Q: What does G0W0@ωB97X-D3(BJ)//ωB97X-D3(BJ) give for gaseous InCl3(OH2) (name: aquatrichloroindium) (remark: not checked against measurements)?
A: The binding energy of occupied level 2 (counted from the highest, with levels of like energy grouped) is 11.8 eV, the binding energy of occupied level 3 (counted from the highest, with levels of like energy grouped) is 12.1 eV, the binding energy of occupied level 4 (counted from the highest, with levels of like energy grouped) is 12.8 eV, the binding energy of occupied level 5 (counted from the highest, with levels of like energy grouped) is 14.2 eV, the binding energy of occupied level 6 (counted from the highest, with levels of like energy grouped) is 15.7 eV and the binding energy of occupied level 7 (counted from the highest, with levels of like energy grouped) is 17.7 eV.

Task: estimate the G0W0@ωB97X-D3(BJ)//ωB97X-D3(BJ) result for gaseous AlMe2(CH2SiMe3) (name: dimethyl(trimethylsilylmethyl)aluminium) (remark: not checked against measurements).
Answer: binding energy of occupied level 2 (counted from the highest, with levels of like energy grouped) 10.0 eV, binding energy of occupied level 3 (counted from the highest, with levels of like energy grouped) 10.8 eV, binding energy of occupied level 4 (counted from the highest, with levels of like energy grouped) 11.4 eV, binding energy of occupied level 5 (counted from the highest, with levels of like energy grouped) 12.8 eV, binding energy of occupied level 6 (counted from the highest, with levels of like energy grouped) 13.5 eV and binding energy of occupied level 7 (counted from the highest, with levels of like energy grouped) 13.7 eV

Task: estimate the G0W0@ωB97X-D3(BJ)//ωB97X-D3(BJ) result for gaseous AlCl2(NMe2) (name: dichloro(dimethylamido)aluminium) (remark: not checked against measurements).
Answer: binding energy of occupied level 2 (counted from the highest, with levels of like energy grouped) 11.9 eV, binding energy of occupied level 3 (counted from the highest, with levels of like energy grouped) 12.2 eV, binding energy of occupied level 4 (counted from the highest, with levels of like energy grouped) 12.3 eV, binding energy of occupied level 5 (counted from the highest, with levels of like energy grouped) 12.6 eV, binding energy of occupied level 6 (counted from the highest, with levels of like energy grouped) 12.7 eV and binding energy of occupied level 7 (counted from the highest, with levels of like energy grouped) 13.4 eV

Q: What does G0W0@ωB97X-D3(BJ)//ωB97X-D3(BJ) give for gaseous SbCl2(OEt) (name: dichloro(ethoxo)antimony) (remark: not checked against measurements)?
A: The binding energy of occupied level 2 (counted from the highest, with levels of like energy grouped) is 11.0 eV, the binding energy of occupied level 3 (counted from the highest, with levels of like energy grouped) is 11.5 eV, the binding energy of occupied level 4 (counted from the highest, with levels of like energy grouped) is 11.5 eV, the binding energy of occupied level 5 (counted from the highest, with levels of like energy grouped) is 11.8 eV, the binding energy of occupied level 6 (counted from the highest, with levels of like energy grouped) is 12.3 eV and the binding energy of occupied level 7 (counted from the highest, with levels of like energy grouped) is 12.6 eV.

Task: estimate the G0W0@ωB97X-D3(BJ)//ωB97X-D3(BJ) result for gaseous SnH(OMe)3 (name: hydridotrimethoxotin) (remark: not checked against measurements).
Answer: binding energy of occupied level 2 (counted from the highest, with levels of like energy grouped) 11.1 eV, binding energy of occupied level 3 (counted from the highest, with levels of like energy grouped) 12.0 eV, binding energy of occupied level 4 (counted from the highest, with levels of like energy grouped) 13.6 eV, binding energy of occupied level 5 (counted from the highest, with levels of like energy grouped) 14.8 eV, binding energy of occupied level 6 (counted from the highest, with levels of like energy grouped) 15.2 eV and binding energy of occupied level 7 (counted from the highest, with levels of like energy grouped) 15.8 eV

Q: What does G0W0@ωB97X-D3(BJ)//ωB97X-D3(BJ) give for gaseous AlMe2(CH2tBu) (name: dimethyl(neopentyl)aluminium) (remark: not checked against measurements)?
A: The binding energy of occupied level 2 (counted from the highest, with levels of like energy grouped) is 10.0 eV, the binding energy of occupied level 3 (counted from the highest, with levels of like energy grouped) is 11.4 eV, the binding energy of occupied level 4 (counted from the highest, with levels of like energy grouped) is 11.9 eV, the binding energy of occupied level 5 (counted from the highest, with levels of like energy grouped) is 12.8 eV, the binding energy of occupied level 6 (counted from the highest, with levels of like energy grouped) is 12.9 eV and the binding energy of occupied level 7 (counted from the highest, with levels of like energy grouped) is 13.6 eV.

Q: What does G0W0@ωB97X-D3(BJ)//ωB97X-D3(BJ) give for gaseous Ga(NEtMe)3 (name: tris(ethylmethylamido)gallium) (remark: not checked against measurements)?
A: The binding energy of occupied level 2 (counted from the highest, with levels of like energy grouped) is 8.6 eV, the binding energy of occupied level 3 (counted from the highest, with levels of like energy grouped) is 10.9 eV, the binding energy of occupied level 4 (counted from the highest, with levels of like energy grouped) is 12.2 eV, the binding energy of occupied level 5 (counted from the highest, with levels of like energy grouped) is 12.4 eV, the binding energy of occupied level 6 (counted from the highest, with levels of like energy grouped) is 12.8 eV and the binding energy of occupied level 7 (counted from the highest, with levels of like energy grouped) is 13.3 eV.

Task: estimate the G0W0@ωB97X-D3(BJ)//ωB97X-D3(BJ) result for gaseous AlCl2(NSi2H6) (name: dichloro(disilylamido)aluminium) (remark: not checked against measurements).
Answer: binding energy of occupied level 2 (counted from the highest, with levels of like energy grouped) 11.9 eV, binding energy of occupied level 3 (counted from the highest, with levels of like energy grouped) 12.3 eV, binding energy of occupied level 4 (counted from the highest, with levels of like energy grouped) 12.5 eV, binding energy of occupied level 5 (counted from the highest, with levels of like energy grouped) 12.8 eV, binding energy of occupied level 6 (counted from the highest, with levels of like energy grouped) 12.8 eV and binding energy of occupied level 7 (counted from the highest, with levels of like energy grouped) 13.4 eV

Q: What does G0W0@ωB97X-D3(BJ)//ωB97X-D3(BJ) give for gaseous GaCl2Br (name: bromodichlorogallium) (remark: not checked against measurements)?
A: The binding energy of occupied level 2 (counted from the highest, with levels of like energy grouped) is 12.2 eV, the binding energy of occupied level 3 (counted from the highest, with levels of like energy grouped) is 12.3 eV, the binding energy of occupied level 4 (counted from the highest, with levels of like energy grouped) is 12.9 eV, the binding energy of occupied level 5 (counted from the highest, with levels of like energy grouped) is 13.5 eV, the binding energy of occupied level 6 (counted from the highest, with levels of like energy grouped) is 13.8 eV and the binding energy of occupied level 7 (counted from the highest, with levels of like energy grouped) is 16.2 eV.

Task: estimate the G0W0@ωB97X-D3(BJ)//ωB97X-D3(BJ) result for gaseous SbCl3(thf) (name: trichloro(tetrahydrofuran)antimony) (remark: not checked against measurements).
Answer: binding energy of occupied level 2 (counted from the highest, with levels of like energy grouped) 10.8 eV, binding energy of occupied level 3 (counted from the highest, with levels of like energy grouped) 11.1 eV, binding energy of occupied level 4 (counted from the highest, with levels of like energy grouped) 11.4 eV, binding energy of occupied level 5 (counted from the highest, with levels of like energy grouped) 11.9 eV, binding energy of occupied level 6 (counted from the highest, with levels of like energy grouped) 12.4 eV and binding energy of occupied level 7 (counted from the highest, with levels of like energy grouped) 12.4 eV

Task: estimate the G0W0@ωB97X-D3(BJ)//ωB97X-D3(BJ) result for gaseous SnF4(NHMe2) (name: (dimethylamine)tetrafluorotin) (remark: not checked against measurements).
Answer: binding energy of occupied level 2 (counted from the highest, with levels of like energy grouped) 13.9 eV, binding energy of occupied level 3 (counted from the highest, with levels of like energy grouped) 14.2 eV, binding energy of occupied level 4 (counted from the highest, with levels of like energy grouped) 14.5 eV, binding energy of occupied level 5 (counted from the highest, with levels of like energy grouped) 14.6 eV, binding energy of occupied level 6 (counted from the highest, with levels of like energy grouped) 15.0 eV and binding energy of occupied level 7 (counted from the highest, with levels of like energy grouped) 15.0 eV

Q: What does G0W0@ωB97X-D3(BJ)//ωB97X-D3(BJ) give for gaseous TePh2 (name: diphenyltellurium) (remark: not checked against measurements)?
A: The binding energy of occupied level 2 (counted from the highest, with levels of like energy grouped) is 9.2 eV, the binding energy of occupied level 3 (counted from the highest, with levels of like energy grouped) is 9.4 eV, the binding energy of occupied level 4 (counted from the highest, with levels of like energy grouped) is 9.6 eV, the binding energy of occupied level 5 (counted from the highest, with levels of like energy grouped) is 10.4 eV, the binding energy of occupied level 6 (counted from the highest, with levels of like energy grouped) is 11.0 eV and the binding energy of occupied level 7 (counted from the highest, with levels of like energy grouped) is 12.3 eV.